| formula | system | theory | remark | result |
|---|---|---|---|---|
| EtOH adsorbed on Ge(110), with one H on each top Ge atom | molecular adsorbate, areal density 0.74 nm⁻² | HSE06-D3//r2SCAN+rVV10 | not checked against measurements | adsorption energy E_ads (negative = exothermic) -0.26 eV |
| SiF3N(CH3)2 adsorbed on Si-terminated ZrSi2(021) (axes c < a < b) | - | r2SCAN+rVV10//rev-vdW-DF2 | the same calculation in rev-vdW-DF2 missed its lab check | E_ads (negative if bound) -0.54 eV; E_f vs. CH4(g), NH3(g), SiH4(g), HF(g) and H2(g) -3.19 eV |
| Ru(CO)5 adsorbed on Ru(0001) precovered with 3.8 CO per nm² | 1.59 nm² cell | RPBE//rev-vdW-DF2 | the same calculation in rev-vdW-DF2 missed its lab check on clean surfaces; a ligand is bound by another atom than usual; it may split as it lands | E_ads (negative if bound) -1.28 eV |
| SiHCl3 adsorbed on Rh(100) | - | RPBE//rev-vdW-DF2 | the same calculation in rev-vdW-DF2 missed its lab check; some starts fell apart, so it may be short-lived | E_ads (negative if bound) 0.59 eV; formation energy referenced to gas-phase HCl, SiH4 and H2 -1.55 eV |
| Al(Me-amd)Cl2 adsorbed on Al-terminated NiAl(100) | Me-amd: N,N'-dimethylacetamidinate | RPBE//rev-vdW-DF2 | the same calculation in rev-vdW-DF2 missed its lab check | E_ads (negative if bound) -1.51 eV; reaction energy of formation from solid aluminum and the gases CH4, NH3, HCl and H2 0.50 eV |
| trisilylamine adsorbed on bare GaN(10-10) | coverage 1.01 per nm², intact | RPBE-D3//r2SCAN+rVV10 | not checked against measurements; at best metastable, as a reacted form is lower in r2SCAN+rVV10 | adsorption energy E_ads (negative = exothermic) -1.02 eV |
| NH3 adsorbed on the (111) face of iridium already covered with 1.9 cyclopentadienyl ligands per square nanometer | A = 1.61 nm² | optB88-vdW//rev-vdW-DF2 | the same calculation in rev-vdW-DF2 missed its lab check on clean surfaces; the layer has a lower arrangement that the search missed | E_ads (negative if bound) -0.95 eV |
| MoF5 on F/Mo(110) at an F precoverage of 10.7 atoms/nm² | A = 1.12 nm² | r2SCAN+rVV10//rev-vdW-DF2 | the same calculation in rev-vdW-DF2 missed its lab check on clean surfaces; the layer rearranges into a higher form than its reference, and a lower one may exist; an adsorbed state may be short-lived; it may split as it lands; the layer has a lower arrangement that the search missed | E_ads (negative if bound) -3.10 eV; weakening of adsorption relative to the clean surface (positive if weaker) 1.42 eV |
| MoBr4 on CH3-covered, Si-terminated Mo3Si(110) (CH3 coverage 7.4 nm⁻²) | A = 1.35 nm² | r2SCAN+rVV10//rev-vdW-DF2 | the same calculation in rev-vdW-DF2 missed its lab check on clean surfaces; the layer has a lower arrangement that the search missed | E_ads (negative if bound) -0.52 eV |
| HMe-amd adsorbed on Al/Cu-terminated θ-CuAl2(101) | HMe-amd: N,N'-dimethylacetamidine | r2SCAN+rVV10//rev-vdW-DF2 | the same calculation in rev-vdW-DF2 missed its lab check | E_ads (negative if bound) -1.78 eV; formation energy referenced to gas-phase CH4, NH3 and H2 3.37 eV |
| SiMe3Cl adsorbed on Si(111), with one F on each top Si atom | molecular adsorbate, areal density 0.87 nm⁻² | rev-vdW-DF2//r2SCAN+rVV10 | not checked against measurements; an idealized termination | adsorption energy E_ads (negative = exothermic) -0.25 eV |
| AlH2[CH3C(NCH3)2] adsorbate on the (111) facet of Cu | Me-amd: N,N'-dimethylacetamidinate | r2SCAN+rVV10//rev-vdW-DF2 | the same calculation in rev-vdW-DF2 missed its lab check; some starts fell apart, so it may be short-lived | E_ads (negative if bound) -1.71 eV; energy of formation from Al(s), CH4(g), NH3(g) and H2(g) 3.05 eV |
| MeOH adsorbed on α-quartz SiO2(0001) with 9.7 F per nm² | molecular adsorbate, areal density 0.70 nm⁻² | rev-vdW-DF2//r2SCAN+rVV10 | not checked against measurements | adsorption energy E_ads (negative = exothermic) -0.37 eV |
| SiH2Cl2 on Ni/Si-terminated NiSi(111) with 1.9 Me-amd nm⁻² preadsorbed | 1.54 nm² cell, Me-amd: N,N'-dimethylacetamidinate | rev-vdW-DF2 | this method missed its lab check on clean surfaces; an adsorbed state may be short-lived; the search may have missed a lower arrangement of the layer | E_ads (negative if bound) -0.57 eV |
| SiH2Cl2 coadsorbed with a pre-existing CH3CH(CH3)O adlayer (4.4 per nm²) on Si-terminated C54-TiSi2(111) | A = 1.36 nm² | RPBE//rev-vdW-DF2 | the same calculation in rev-vdW-DF2 missed its lab check on clean surfaces; the surface itself rearranges; the layer rearranges into a lower form than its reference; an adsorbed state may be short-lived; the search may have missed a lower arrangement of the layer | E_ads (negative if bound) 0.15 eV |
| iPrOH adsorbed on bare monoclinic HfO2(001) | coverage 0.95 per nm², intact | RPBE-D3//r2SCAN+rVV10 | the surface is metastable, as it has a lower form; at best metastable, as a reacted form is lower in r2SCAN+rVV10; a bond of the surface opens | adsorption energy E_ads (negative = exothermic) -1.80 eV |